Calculated properties

compound, symmetry, system, functional, result
MnFe4Si3 (1 0 0), "Amm2, orthorhombic", -, r2SCAN meta-GGA, ΔE_COOH* (r2SCAN) -1.43 eV; ΔE_HCOO* (r2SCAN) -2.50 eV; COOH adsorption energy minus HCOO adsorption energy with the r2SCAN meta-GGA functional 1.069 eV
Cu15Au4Ga (1 1 5), "P4/mmm, tetragonal", -, r2SCAN meta-GGA, ΔE_COOH* (r2SCAN) -0.65 eV; ΔE_HCOO* (r2SCAN) -1.35 eV; COOH adsorption energy minus HCOO adsorption energy with the r2SCAN meta-GGA functional 0.698 eV
AuSb2 (1 0 0), "C2/c, monoclinic", slab: large, r2SCAN meta-GGA, ΔE_COOH* (r2SCAN) -0.60 eV; ΔE_HCOO* (r2SCAN) -1.01 eV; COOH adsorption energy minus HCOO adsorption energy with the r2SCAN meta-GGA functional 0.406 eV
Ta4Nb2Fe7, R-3m, (0001) surface, r2SCAN meta-GGA, ΔE_COOH* (r2SCAN) -2.95 eV; ΔE_HCOO* (r2SCAN) -3.75 eV; COOH adsorption energy minus HCOO adsorption energy with the r2SCAN meta-GGA functional 0.798 eV
Laves phase U2Fe3Ge (0001), -, -, r2SCAN meta-GGA, ΔE_COOH* (r2SCAN) -1.63 eV; ΔE_HCOO* (r2SCAN) -2.86 eV; COOH adsorption energy minus HCOO adsorption energy with the r2SCAN meta-GGA functional 1.232 eV
SrAu11Ga (1 1 0), "C2/m, monoclinic", -, r2SCAN meta-GGA, ΔE_COOH* (r2SCAN) -1.45 eV; ΔE_HCOO* (r2SCAN) -1.81 eV; COOH adsorption energy minus HCOO adsorption energy with the r2SCAN meta-GGA functional 0.363 eV
Zr2Fe3Si (10-12), "P6_3/mmc, hexagonal", slab: large, r2SCAN meta-GGA, ΔE_COOH* (r2SCAN) -2.60 eV; ΔE_HCOO* (r2SCAN) -4.09 eV; COOH adsorption energy minus HCOO adsorption energy with the r2SCAN meta-GGA functional 1.484 eV
L12 Cu3Au (1 1 1), -, -, r2SCAN meta-GGA, ΔE_COOH* (r2SCAN) -0.64 eV; ΔE_HCOO* (r2SCAN) -1.34 eV; COOH adsorption energy minus HCOO adsorption energy with the r2SCAN meta-GGA functional 0.7 eV
Fe4CoSiB2 (0 0 1), "I4/mcm, tetragonal", -, r2SCAN meta-GGA, ΔE_COOH* (r2SCAN) -1.38 eV; ΔE_HCOO* (r2SCAN) -2.11 eV; COOH adsorption energy minus HCOO adsorption energy with the r2SCAN meta-GGA functional 0.724 eV
Mn6Fe7, R-3m, (0001) surface, r2SCAN meta-GGA, ΔE_COOH* (r2SCAN) -1.92 eV; ΔE_HCOO* (r2SCAN) -2.83 eV; COOH adsorption energy minus HCOO adsorption energy with the r2SCAN meta-GGA functional 0.909 eV
U3Fe2Ge7, Cmmm, (151) surface, r2SCAN meta-GGA, ΔE_COOH* (r2SCAN) -1.87 eV; ΔE_HCOO* (r2SCAN) -3.03 eV; COOH adsorption energy minus HCOO adsorption energy with the r2SCAN meta-GGA functional 1.163 eV
Ca2Au6Sn, P-3m1, (10-10) surface, r2SCAN meta-GGA, ΔE_COOH* (r2SCAN) -1.18 eV; ΔE_HCOO* (r2SCAN) -1.91 eV; COOH adsorption energy minus HCOO adsorption energy with the r2SCAN meta-GGA functional 0.73 eV
Mg3MnNi2 (1 1 1), "Fd-3m, cubic", -, r2SCAN meta-GGA, ΔE_COOH* (r2SCAN) -1.76 eV
Fe2ScSe4, P-1, (011) surface, r2SCAN meta-GGA, ΔE_COOH* (r2SCAN) -0.05 eV; ΔE_HCOO* (r2SCAN) -0.07 eV; COOH adsorption energy minus HCOO adsorption energy with the r2SCAN meta-GGA functional 0.013 eV
Ag3Au2Sn (11-20), "R32, rhombohedral", -, r2SCAN meta-GGA, ΔE_COOH* (r2SCAN) -0.45 eV; ΔE_HCOO* (r2SCAN) -1.08 eV; COOH adsorption energy minus HCOO adsorption energy with the r2SCAN meta-GGA functional 0.627 eV
FeCo10B3 (1 1 1), "Fm-3m, cubic", -, r2SCAN meta-GGA, ΔE_COOH* (r2SCAN) -1.56 eV; ΔE_HCOO* (r2SCAN) -2.47 eV; COOH adsorption energy minus HCOO adsorption energy with the r2SCAN meta-GGA functional 0.91 eV